Simulation summary

rhombohedral LaCuO3, F incorporated on the O sublattice (FO), on 1 of 24 sublattice sites by r2SCAN → lattice constant a 5.499 Å, cell length c 13.25 Å, average bond length at the dopant site (2 nearest neighbors) 2.052 Å, per-atom volume change ΔV/V_0 0.954 %